Relaxed structures from a DFT study of interstitial O near the interface of amorphous Al2O3 on β-Ga2O3(-201)

They can include metastable forms and reference structures, such as a clean host or a free molecule. Learned potentials proposed many of the starting structures, and made any amorphous part.

A periodic cell (Al48Ga60O163), relaxed in r2SCAN:
271
Lattice="10.5862 0 0 0.3246 10.5813 0 0 0 25.3893" pbc="T T T"
Al 0.476 9.918 0.004
Ga 5.988 8.665 0.111
Ga 3.702 6.637 0.202
Ga 9.896 2.236 0.327
Ga 7.841 0.128 0.395
Ga 1.713 4.214 0.435
O 3.399 4.838 0.819
O 5.47 6.922 0.774
O 7.628 9.057 1.017
O 1.001 2.652 1.077
O 6.225 4.008 1.143
O 0.421 5.495 1.055
O 8.419 6.128 1.133
O 4.783 9.934 1.083
O 9.609 0.447 1.162
O 6.67 1.421 1.246
O 3.896 1.895 1.222
O 2.634 7.67 1.268
O 10.522 8.462 1.274
O 1.867 10.405 1.286
O 8.833 3.375 1.382
Ga 6.482 5.858 2
Ga 4.362 3.745 2.083
Ga 8.727 7.986 2.137
Ga 3.237 9.253 2.141
Ga 2.105 1.578 2.202
Ga 1.069 7.162 2.229
Ga 5.086 0.779 2.402
Ga 9.417 4.93 2.447
Ga 7.291 2.887 2.464
Ga 10.883 10.079 2.594
O 4.966 5.29 3.128
O 7.158 7.33 3.132
O 2.787 3.184 3.16
O 9.929 6.69 3.237
O 3.327 0.355 3.261
O 5.523 2.513 3.309
O 7.694 4.642 3.313
O 2.101 6.007 3.416
O 4.31 8.162 3.395
O 1.52 8.804 3.389
O 9.31 9.389 3.414
O 0.669 1.039 3.471
O 8.371 1.736 3.538
O 10.555 3.911 3.542
O 6.488 10.219 3.451
Ga 3.808 6.476 3.953
Ga 6.016 8.504 3.962
Ga 7.843 0.058 4.054
Ga 10.05 2.24 4.092
Ga 1.687 4.338 4.066
Ga 3.18 0.509 5.114
Ga 9.778 6.87 5.109
Ga 5.4 2.633 5.182
Ga 7.578 4.795 5.159
Ga 1.403 8.937 5.232
O 4.904 0.913 5.59
O 7.131 3.084 5.615
O 9.29 5.193 5.698
O 0.872 7.261 5.724
O 3.09 9.414 5.728
O 7.761 0.182 5.876
O 9.932 2.38 5.943
O 4.25 3.822 5.946
O 1.516 4.478 5.931
O 6.423 5.949 5.945
O 3.68 6.59 5.863
O 5.881 8.663 5.85
O 2.089 1.706 5.969
O 8.628 8.018 5.953
O 10.836 10.152 5.987
Ga 8.22 2.032 6.827
Ga 6.254 10.359 6.784
Ga 4.868 5.371 6.945
Ga 4.093 8.333 6.944
Ga 0.54 1.119 6.997
Ga 2.701 3.242 6.981
Ga 10.315 4.151 6.977
Ga 1.913 6.224 6.953
Ga 7.077 7.458 6.972
Ga 9.249 9.578 6.959
O 6.498 1.488 7.484
O 4.749 9.889 7.936
O 9.3 0.793 7.964
O 0.931 2.9 7.99
O 8.74 3.545 7.962
O 3.119 5.014 7.994
O 0.359 5.662 8
O 5.284 7.12 7.971
O 2.528 7.775 7.955
O 7.454 9.248 7.956
O 1.581 0.059 8.22
O 3.757 2.18 8.216
O 5.91 4.31 8.213
O 8.098 6.391 8.217
O 10.277 8.524 8.209
Ga 3.288 0.485 8.778
Ga 7.607 4.72 8.817
Ga 9.783 6.852 8.792
Ga 1.384 8.966 8.772
O 6.645 1.471 8.928
Ga 5.304 2.771 8.97
Ga 9.117 0.971 9.832
Ga 7.296 9.429 9.832
Ga 0.777 3.056 9.861
Ga 2.959 5.172 9.871
Ga 5.159 7.261 9.851
O 0.265 1.37 10.373
O 2.485 3.48 10.411
O 4.66 5.59 10.441
O 6.851 7.718 10.391
O 9.004 9.846 10.381
O 3.114 0.651 10.633
O 10.201 4.26 10.631
O 3.983 8.451 10.614
O 1.234 9.11 10.627
O 7.461 4.899 10.68
O 1.803 6.364 10.654
O 9.651 7.012 10.654
O 8.074 2.119 10.819
O 5.237 2.839 10.808
O 6.167 10.542 10.764
Ga 1.319 0.307 11.6
Ga 10.047 8.775 11.642
Ga 6.457 1.545 11.74
Ga 3.501 2.447 11.738
Ga 8.66 3.701 11.722
Ga 0.237 5.792 11.686
Ga 7.863 6.661 11.684
Ga 2.427 7.895 11.664
Ga 4.599 9.987 11.676
Ga 5.664 4.557 11.784
O 1.942 1.827 12.639
O 8.501 8.199 12.647
O 10.678 10.316 12.612
O 4.079 4.005 12.739
O 6.304 6.108 12.705
O 2.847 9.635 12.671
O 4.692 1.2 12.775
O 6.903 3.344 12.803
O 9.094 5.442 12.778
O 0.661 7.56 12.777
O 7.491 0.467 12.918
O 9.708 2.628 12.899
O 1.271 4.71 12.861
O 5.64 8.918 12.885
O 3.432 6.879 12.958
Ga 9.204 0.934 13.353
Ga 0.815 3.033 13.426
Ga 7.338 9.356 13.426
Ga 2.918 5.203 13.496
Ga 5.129 7.279 13.499
Al 2.769 9.758 14.443
Al 4.65 1.228 14.569
Al 6.866 3.408 14.59
Al 9.117 5.516 14.607
Al 0.542 7.662 14.594
O 6.275 1.785 15.044
O 4.421 10.169 14.97
O 8.53 3.901 15.108
O 10.755 5.994 15.118
O 1.276 0.276 15.15
O 9.079 1.006 15.199
O 5.644 4.565 15.242
O 2.144 8.257 15.158
O 0.742 2.957 15.253
O 2.856 5.085 15.3
O 7.991 6.699 15.322
O 5.3 7.382 15.341
O 7.246 9.495 15.271
O 3.505 2.334 15.382
O 9.97 8.775 15.393
Al 1.842 1.737 16.035
Al 6.418 6.103 15.962
Al 7.3 0.682 16.121
Al 4.046 3.923 16.115
Al 9.628 2.748 16.226
Al 5.544 9.063 16.177
Al 10.49 10.372 16.172
Al 8.449 8.306 16.426
Al 1.337 5.164 16.459
Al 2.328 8.318 16.965
O 5.632 0.13 17.075
O 0.102 1.391 17.137
O 7.969 2.263 17.085
O 10.457 4.194 17.201
O 8.714 10.207 17.239
O 1.492 6.792 17.348
O 6.735 8.069 17.34
O 3.935 9.05 17.275
O 6.932 5.246 17.411
O 2.632 4.176 17.451
O 1.026 9.467 17.45
O 2.595 1.041 17.561
O 5.086 3.517 17.678
O 9.304 7.197 17.703
Al 4.08 0.142 17.928
Al 6.967 3.406 18.109
Al 1.066 0.429 18.292
Al 8.218 5.937 18.37
Al 3.803 4.11 18.734
Al 0.32 7.42 18.686
Al 7.791 0.539 18.819
Al 10.21 4.098 18.932
O 8.458 4.25 19.01
Al 6.627 8.265 19.114
O 6.62 1.907 19.177
O 10.699 5.744 19.558
O 2.105 7.901 19.624
O 4.362 0.439 19.675
O 4.174 5.556 19.666
O 7.484 6.803 19.723
O 4.926 8.332 19.716
O 7.544 9.629 19.705
O 9.149 0.68 19.883
O 0.465 2.864 19.861
O 10.301 8.58 19.921
O 1.172 0.163 19.959
O 3.489 2.932 20.011
Al 3.608 7.171 20.116
Al 5.21 2.057 20.281
Al 1.939 3.057 20.821
Al 1.235 9.094 20.848
Al 4.415 9.704 20.797
Al 10.532 1.263 20.898
Al 9.058 9.597 20.859
O 5.818 3.711 20.968
Al 5.035 5.29 21.337
Al 0.333 5.814 21.303
Al 7.993 6.484 21.39
O 1.669 4.648 21.67
O 9.249 5.229 21.835
O 4.094 6.853 21.802
O 2.92 9.415 21.767
O 8.652 8.021 21.918
O 10.606 10.229 21.917
O 5.402 1.466 21.977
O 1.58 1.81 21.954
O 0.917 7.315 21.995
O 6.415 6.225 22.074
O 5.548 9.307 22.087
O 9.504 2.197 22.227
O 8.151 10.542 22.307
Al 6.17 0.059 22.737
Al 5.62 3.127 22.759
O 4.303 4.401 22.769
Al 5.494 7.629 22.82
Al 8.904 3.723 22.885
Al 9.269 0.633 23.203
Al 2.659 4.743 23.166
O 7.209 3.692 23.486
Al 3.122 9.393 23.552
Al 1.755 1.7 23.673
Al 0.998 7.355 23.726
Al 8.64 8.271 23.666
O 6.931 7.945 23.984
O 3.074 0.514 24.095
O 2.081 3.387 24.148
O 2.208 6.115 24.212
O 9.884 7.023 24.224
O 4.284 8.14 24.187
O 1.543 8.937 24.249
O 0.252 1.01 24.348
O 5.288 2.406 24.403
O 9.78 4.124 24.391
O 9.425 9.71 24.389
O 6.225 10.485 24.495
O 8.277 1.654 24.662
Al 4.511 0.956 25.133
Al 6.84 2.866 25.137
Al 9.61 5.636 25.273

A periodic cell (Al48Ga60O163), relaxed in r2SCAN:
271
Lattice="10.5862 0 0 0.3246 10.5813 0 0 0 25.3893" pbc="T T T"
Al 0.436 9.926 0.02
Ga 5.942 8.669 0.112
Ga 3.651 6.645 0.21
Ga 9.855 2.242 0.34
Ga 7.795 0.133 0.406
Ga 1.663 4.226 0.442
O 3.351 4.844 0.818
O 5.42 6.925 0.767
O 7.575 9.066 1.03
O 0.957 2.662 1.083
O 0.371 5.506 1.069
O 8.361 6.111 1.15
O 4.738 9.947 1.087
O 9.559 0.457 1.172
O 3.857 1.906 1.23
O 6.184 4.011 1.152
O 2.558 7.684 1.243
O 6.626 1.423 1.257
O 10.444 8.48 1.299
O 1.815 10.423 1.296
O 8.784 3.361 1.405
Ga 6.426 5.859 2
Ga 4.314 3.747 2.077
Ga 3.17 9.264 2.128
Ga 2.049 1.591 2.224
Ga 1.002 7.172 2.227
Ga 8.658 8.009 2.176
Ga 5.04 0.781 2.413
Ga 7.251 2.866 2.481
Ga 9.35 4.928 2.471
Ga 10.795 10.102 2.621
O 4.909 5.293 3.115
O 7.086 7.336 3.13
O 2.735 3.197 3.163
O 3.283 0.374 3.276
O 5.479 2.52 3.318
O 9.85 6.702 3.255
O 4.231 8.158 3.341
O 7.643 4.604 3.353
O 2.032 6.012 3.4
O 1.443 8.814 3.373
O 0.601 1.061 3.48
O 9.225 9.423 3.469
O 6.432 10.241 3.494
O 8.295 1.726 3.616
O 10.489 3.909 3.563
Ga 3.743 6.476 3.933
Ga 5.923 8.515 3.94
Ga 1.625 4.345 4.066
Ga 7.757 0.065 4.199
Ga 9.981 2.244 4.153
Ga 3.138 0.514 5.133
Ga 9.709 6.881 5.127
Ga 5.346 2.663 5.17
Ga 7.549 4.714 5.199
Ga 1.342 8.94 5.208
O 4.854 0.966 5.647
O 7.052 3.036 5.748
O 9.232 5.205 5.724
O 0.809 7.274 5.719
O 3.019 9.414 5.684
O 3.611 6.579 5.829
O 5.753 8.633 5.791
O 4.191 3.837 5.929
O 1.461 4.486 5.929
O 6.366 5.895 5.902
O 10.794 10.198 5.939
O 2.042 1.719 5.97
O 9.849 2.397 5.997
O 8.585 8.062 5.994
O 7.653 0.191 6.056
Ga 4.805 5.365 6.941
Ga 6.978 7.416 6.852
Ga 4.057 8.331 6.871
Ga 6.131 10.535 6.932
Ga 0.496 1.159 6.998
Ga 8.087 2.006 7.038
Ga 2.656 3.262 6.976
Ga 10.263 4.148 6.992
Ga 1.86 6.235 6.95
Ga 9.338 9.582 6.973
O 4.547 9.945 7.848
O 5.202 7.06 7.932
O 2.539 7.76 7.939
O 6.813 9.029 7.947
O 9.374 0.839 8.015
O 6.504 1.426 7.993
O 0.918 2.921 8.002
O 8.702 3.577 8.008
O 3.078 5.017 7.981
O 0.312 5.667 7.998
O 1.498 0.082 8.246
O 3.712 2.214 8.211
O 5.881 4.315 8.205
O 8.052 6.443 8.198
O 10.395 8.497 8.186
O 8.1 9.366 8.464
Ga 3.192 0.543 8.766
Ga 5.398 2.648 8.799
Ga 7.562 4.779 8.798
Ga 9.75 6.886 8.782
Ga 1.454 8.949 8.806
Ga 3.032 5.184 9.85
Ga 5.232 7.298 9.784
Ga 9.269 0.955 9.868
Ga 0.839 3.078 9.862
Ga 7.511 9.374 10.249
O 0.369 1.398 10.447
O 2.537 3.504 10.413
O 4.721 5.634 10.425
O 6.908 7.675 10.466
O 3.165 0.666 10.632
O 8.073 2.13 10.631
O 10.251 4.261 10.631
O 4.078 8.476 10.598
O 9.214 9.906 10.619
O 5.922 0.022 10.667
O 5.323 2.793 10.662
O 7.5 4.901 10.674
O 1.876 6.368 10.661
O 9.701 7.016 10.662
O 1.337 9.108 10.667
Ga 2.543 7.89 11.648
Ga 4.681 10.016 11.645
Ga 1.411 0.308 11.657
Ga 6.522 1.578 11.687
Ga 3.572 2.444 11.673
Ga 8.707 3.667 11.651
Ga 5.731 4.565 11.7
Ga 0.303 5.785 11.669
Ga 7.941 6.622 11.734
Ga 10.201 8.747 11.752
O 4.767 1.202 12.731
O 2.04 1.84 12.663
O 6.961 3.308 12.739
O 4.168 3.993 12.667
O 6.371 6.07 12.733
O 8.553 8.212 12.653
O 2.948 9.628 12.679
O 10.827 10.296 12.738
O 9.751 2.596 12.838
O 9.156 5.429 12.777
O 0.727 7.534 12.809
O 5.738 8.934 12.84
O 7.566 0.468 12.866
O 1.334 4.705 12.852
O 3.51 6.871 12.949
Ga 9.277 0.91 13.359
Ga 0.858 3.028 13.4
Ga 3.001 5.179 13.462
Ga 5.21 7.291 13.466
Ga 7.41 9.375 13.461
Al 4.695 1.227 14.532
Al 6.912 3.395 14.539
Al 2.826 9.749 14.45
Al 9.165 5.506 14.603
Al 0.597 7.65 14.624
O 6.324 1.774 15.008
O 4.487 10.166 14.952
O 8.57 3.886 15.076
O 0.214 5.98 15.124
O 1.34 0.267 15.169
O 9.119 1.001 15.199
O 0.769 2.943 15.229
O 5.691 4.543 15.212
O 2.197 8.251 15.17
O 2.909 5.072 15.271
O 8.04 6.694 15.315
O 5.363 7.391 15.314
O 7.295 9.506 15.285
O 3.554 2.327 15.365
O 10.014 8.768 15.408
Al 6.46 6.085 15.921
Al 1.887 1.742 16.026
Al 7.336 0.695 16.128
Al 4.09 3.916 16.1
Al 9.663 2.744 16.217
Al 5.585 9.067 16.177
Al 10.534 10.372 16.18
Al 1.376 5.16 16.448
Al 8.486 8.312 16.445
Al 2.363 8.322 16.978
O 5.67 0.143 17.075
O 0.135 1.395 17.134
O 7.991 2.271 17.071
O 10.487 4.188 17.191
O 8.746 10.214 17.247
O 1.523 6.791 17.346
O 6.765 8.086 17.345
O 3.972 9.062 17.266
O 2.656 4.167 17.426
O 6.952 5.255 17.391
O 1.065 9.474 17.459
O 2.631 1.056 17.563
O 5.107 3.527 17.67
O 9.328 7.196 17.709
Al 4.115 0.154 17.923
Al 6.986 3.41 18.096
Al 1.101 0.444 18.294
Al 8.226 5.946 18.367
Al 3.813 4.108 18.725
Al 0.343 7.42 18.697
Al 7.795 0.536 18.825
Al 10.223 4.101 18.921
O 8.471 4.256 18.995
Al 6.628 8.267 19.118
O 6.629 1.916 19.17
O 10.711 5.743 19.558
O 2.104 7.906 19.623
O 4.377 0.439 19.674
O 4.169 5.556 19.663
O 7.485 6.803 19.722
O 4.923 8.332 19.715
O 7.544 9.63 19.709
O 9.143 0.686 19.896
O 0.467 2.867 19.859
O 10.301 8.583 19.923
O 1.169 0.173 19.962
O 3.488 2.931 20.003
Al 3.605 7.17 20.116
Al 5.219 2.061 20.283
Al 1.94 3.059 20.823
Al 4.409 9.706 20.797
Al 10.525 1.272 20.906
Al 1.228 9.104 20.852
Al 9.054 9.6 20.867
O 5.811 3.714 20.974
Al 5.023 5.291 21.342
Al 0.323 5.811 21.308
Al 7.982 6.488 21.395
O 1.661 4.649 21.672
O 9.236 5.231 21.839
O 4.08 6.854 21.802
O 2.909 9.42 21.768
O 8.638 8.026 21.925
O 10.596 10.235 21.924
O 5.392 1.469 21.98
O 1.565 1.817 21.96
O 0.899 7.316 22
O 6.401 6.233 22.072
O 5.541 9.309 22.083
O 9.488 2.205 22.237
O 8.136 10.546 22.312
Al 6.154 0.062 22.745
Al 5.6 3.129 22.767
O 4.281 4.4 22.768
Al 5.473 7.635 22.823
Al 8.88 3.728 22.895
Al 9.248 0.64 23.212
Al 2.639 4.745 23.175
O 7.183 3.7 23.494
Al 3.087 9.404 23.558
Al 1.722 1.709 23.684
Al 0.966 7.361 23.733
Al 8.612 8.277 23.674
O 6.904 7.949 23.991
O 3.042 0.524 24.102
O 2.045 3.396 24.155
O 2.18 6.122 24.211
O 9.852 7.027 24.236
O 4.256 8.157 24.184
O 1.506 8.947 24.255
O 0.218 1.018 24.358
O 5.26 2.411 24.409
O 9.741 4.13 24.411
O 9.393 9.717 24.398
O 6.193 10.491 24.501
O 8.239 1.659 24.671
Al 4.478 0.964 25.143
Al 6.809 2.877 25.15
Al 9.561 5.644 25.291

A periodic cell (Al48Ga60O163), relaxed in r2SCAN:
271
Lattice="10.5862 0 0 0.3246 10.5813 0 0 0 25.3893" pbc="T T T"
Al 0.471 9.96 0.022
Ga 5.984 8.704 0.122
Ga 3.689 6.687 0.208
Ga 9.887 2.285 0.329
Ga 7.843 0.17 0.416
Ga 1.697 4.264 0.432
O 3.388 4.885 0.808
O 5.458 6.968 0.784
O 0.409 5.553 1.043
O 7.615 9.106 1.037
O 0.994 2.697 1.071
O 6.209 4.043 1.149
O 8.394 6.16 1.139
O 4.782 9.974 1.102
O 9.603 0.5 1.172
O 3.889 1.931 1.227
O 6.66 1.455 1.256
O 2.623 7.729 1.272
O 10.502 8.533 1.3
O 1.866 10.458 1.303
O 8.815 3.407 1.395
Ga 6.467 5.911 2.016
Ga 4.352 3.789 2.07
Ga 2.099 1.629 2.213
Ga 1.054 7.222 2.226
Ga 8.705 8.065 2.183
Ga 3.23 9.305 2.163
Ga 5.096 0.809 2.41
Ga 9.384 4.99 2.444
Ga 7.276 2.923 2.473
Ga 10.859 10.148 2.62
O 2.779 3.243 3.144
O 4.949 5.337 3.125
O 9.909 6.764 3.221
O 7.138 7.388 3.153
O 3.345 0.409 3.288
O 5.507 2.55 3.314
O 7.673 4.676 3.332
O 2.092 6.074 3.405
O 4.309 8.22 3.411
O 1.504 8.874 3.405
O 0.649 1.112 3.473
O 10.555 3.988 3.495
O 9.283 9.481 3.467
O 6.49 10.287 3.524
O 8.336 1.789 3.584
Ga 1.682 4.401 4.046
Ga 3.799 6.531 3.954
Ga 6.008 8.565 4.019
Ga 10.027 2.331 4.068
Ga 7.826 0.134 4.195
Ga 3.249 0.537 5.142
Ga 9.77 6.933 5.087
Ga 5.364 2.685 5.166
Ga 7.571 4.831 5.181
Ga 1.388 9.005 5.247
O 4.942 0.985 5.711
O 7.067 3.133 5.676
O 9.284 5.267 5.659
O 0.854 7.325 5.719
O 3.076 9.47 5.747
O 2.129 1.764 5.919
O 9.938 2.517 5.891
O 4.231 3.88 5.928
O 1.522 4.547 5.901
O 6.407 5.988 5.948
O 3.672 6.642 5.86
O 8.577 8.064 5.905
O 5.861 8.737 5.897
O 7.755 0.292 6.05
O 10.79 10.198 6.026
Ga 0.583 1.215 6.883
Ga 10.313 4.195 6.915
Ga 4.848 5.411 6.944
Ga 1.903 6.279 6.949
Ga 4.101 8.385 6.946
Ga 8.073 2.163 6.952
Ga 2.702 3.305 6.974
Ga 7.032 7.503 6.97
Ga 9.239 9.487 6.971
Ga 6.284 10.511 6.997
O 8.689 3.743 7.88
O 2.526 7.823 7.947
O 9.543 1.415 7.963
O 6.578 1.497 7.985
O 0.989 2.972 7.951
O 3.114 5.054 7.982
O 0.373 5.653 7.99
O 5.26 7.13 7.983
O 7.401 9.181 7.998
O 4.72 9.926 7.974
O 1.531 0.102 8.198
O 3.736 2.207 8.202
O 5.873 4.339 8.215
O 8.073 6.474 8.242
O 10.299 8.405 8.185
O 9.163 0.137 8.472
Ga 3.229 0.526 8.757
Ga 5.411 2.657 8.796
Ga 7.547 4.814 8.804
Ga 9.791 6.785 8.827
Ga 1.351 8.996 8.762
Ga 0.754 2.99 9.798
Ga 2.954 5.109 9.851
Ga 5.143 7.211 9.851
Ga 7.311 9.299 9.858
Ga 9.191 0.752 10.243
O 0.322 1.315 10.445
O 2.452 3.429 10.399
O 4.642 5.548 10.443
O 6.826 7.63 10.458
O 3.12 0.615 10.626
O 10.187 4.174 10.612
O 3.989 8.411 10.616
O 1.237 9.066 10.635
O 8.941 9.643 10.626
O 6.177 10.544 10.608
O 8.017 2.06 10.687
O 5.283 2.749 10.661
O 7.45 4.855 10.678
O 1.804 6.298 10.664
O 9.653 6.915 10.695
Ga 1.368 0.235 11.65
Ga 2.44 7.837 11.648
Ga 4.637 9.948 11.618
Ga 6.443 1.495 11.681
Ga 3.506 2.384 11.655
Ga 8.644 3.625 11.679
Ga 5.673 4.494 11.716
Ga 0.246 5.685 11.671
Ga 7.866 6.58 11.737
Ga 10.074 8.63 11.757
O 10.673 10.27 12.619
O 4.724 1.143 12.718
O 1.99 1.766 12.666
O 4.103 3.921 12.669
O 6.298 6.02 12.726
O 2.867 9.575 12.674
O 9.699 2.534 12.843
O 6.906 3.268 12.754
O 9.104 5.344 12.782
O 0.691 7.501 12.811
O 8.519 8.059 12.775
O 5.671 8.88 12.836
O 7.502 0.409 12.87
O 1.28 4.636 12.857
O 3.444 6.816 12.946
Ga 9.199 0.867 13.4
Ga 0.81 2.956 13.397
Ga 7.36 9.3 13.424
Ga 2.947 5.121 13.458
Ga 5.14 7.241 13.472
Al 2.786 9.704 14.446
Al 4.657 1.187 14.523
Al 6.869 3.357 14.549
Al 9.126 5.46 14.608
Al 0.562 7.609 14.627
O 4.443 10.128 14.946
O 6.284 1.736 15.014
O 1.283 0.216 15.149
O 8.529 3.839 15.096
O 10.763 5.941 15.124
O 9.071 0.959 15.219
O 0.724 2.886 15.227
O 5.65 4.506 15.221
O 2.166 8.208 15.174
O 2.864 5.021 15.267
O 8.002 6.64 15.334
O 5.322 7.349 15.319
O 7.255 9.462 15.267
O 3.515 2.285 15.361
O 9.982 8.73 15.408
Al 6.418 6.045 15.932
Al 1.846 1.686 16.011
Al 7.29 0.644 16.127
Al 4.05 3.873 16.106
Al 9.634 2.707 16.232
Al 5.553 9.03 16.172
Al 10.483 10.325 16.201
Al 8.447 8.268 16.429
Al 1.351 5.134 16.453
Al 2.34 8.289 16.981
O 5.64 0.108 17.069
O 0.102 1.35 17.135
O 7.967 2.22 17.1
O 10.474 4.152 17.193
O 8.72 10.173 17.242
O 1.494 6.764 17.346
O 6.739 8.058 17.345
O 3.946 9.031 17.267
O 2.644 4.162 17.439
O 6.911 5.227 17.411
O 2.599 1.014 17.547
O 1.032 9.433 17.467
O 5.083 3.489 17.672
O 9.301 7.174 17.707
Al 4.09 0.127 17.924
Al 6.964 3.388 18.105
Al 1.076 0.408 18.294
Al 8.194 5.93 18.37
Al 3.81 4.11 18.729
Al 0.317 7.415 18.685
Al 7.796 0.546 18.813
Al 10.212 4.098 18.926
O 8.459 4.244 18.993
Al 6.627 8.271 19.116
O 6.616 1.905 19.185
O 10.703 5.741 19.556
O 2.106 7.902 19.616
O 4.359 0.441 19.67
O 4.178 5.561 19.657
O 7.476 6.802 19.727
O 4.924 8.341 19.715
O 7.544 9.636 19.704
O 9.149 0.687 19.884
O 0.465 2.869 19.863
O 10.297 8.58 19.921
O 1.171 0.163 19.964
O 3.485 2.938 20.011
Al 3.61 7.174 20.111
Al 5.204 2.063 20.284
Al 1.937 3.071 20.826
Al 4.409 9.711 20.799
Al 10.532 1.272 20.901
Al 1.229 9.093 20.853
Al 9.055 9.608 20.86
O 5.816 3.722 20.966
Al 5.036 5.302 21.337
Al 0.33 5.827 21.302
Al 7.989 6.501 21.399
O 1.668 4.667 21.669
O 9.245 5.246 21.837
O 4.091 6.863 21.799
O 2.913 9.424 21.771
O 8.643 8.041 21.922
O 10.597 10.24 21.92
O 5.391 1.479 21.981
O 1.574 1.824 21.958
O 0.909 7.336 21.992
O 6.411 6.243 22.083
O 5.544 9.32 22.087
O 9.497 2.216 22.23
O 8.143 10.556 22.316
Al 6.16 0.074 22.745
Al 5.612 3.142 22.76
O 4.296 4.416 22.765
Al 5.486 7.647 22.828
Al 8.895 3.742 22.89
Al 9.262 0.655 23.21
Al 2.657 4.774 23.166
O 7.198 3.716 23.485
Al 3.108 9.421 23.558
Al 1.746 1.731 23.681
Al 0.984 7.386 23.727
Al 8.628 8.31 23.669
O 6.923 7.975 23.993
O 3.063 0.541 24.101
O 2.07 3.42 24.146
O 2.197 6.148 24.206
O 9.87 7.06 24.225
O 4.27 8.164 24.188
O 1.528 8.967 24.258
O 0.243 1.041 24.353
O 5.28 2.431 24.407
O 9.761 4.156 24.4
O 9.415 9.745 24.403
O 6.205 10.509 24.5
O 8.265 1.688 24.669
Al 4.498 0.986 25.143
Al 6.828 2.899 25.143
Al 9.589 5.676 25.277
